crystal; case; method; remark; intrinsic coercive field for forward switching, from the steepest slope of the energy path [MV/cm]; ideal coercive field from the steepest point of the switching energy profile, backward [MV/cm]
polar orthorhombic (Pca21) HfO2 with Sc on 12.5% of the cation sites and compensating vacancies on 3.12% of the O sites; (001) film, +2% biaxial strain, Hf28Sc4O62 SQS cell, homogeneous polarization switching with polar and spacer layers interchanged; PBEsol; "the same calculation in r2SCAN+rVV10 missed its lab check; real films switch at far lower fields"; 22.6; 15.9